| Formula | Space group | System | Theory | Remark | Result |
|---|---|---|---|---|---|
| CaCuO2 | No. 123 | - | r2SCAN | - | nearest-neighbour Cu–O distance 1.92 Å; nearest-neighbour Ca–O distance 2.49 Å |
| BaZnO2 (barium zincate) | No. 152 | V_O | r2SCAN with HSE06 band edges | further charges may be stable | unpaired-electron count n_unp at a net charge of +2 0.00; unpaired-electron count n_unp at a net charge of +1 1; unpaired-electron count n_unp at a net charge of 0 0.00 |
| wurtsalt ZnZrN2 | No. 156 | self-trapped hole (STH) | r2SCAN | no self-trapped carrier was found | polaron self-trapping energy 0.00 eV |
| CdBeS2(110) surface | No. 26 | CdBeS-terminated, with S beneath | r2SCAN | - | E_surf 0.40 J/m^2 |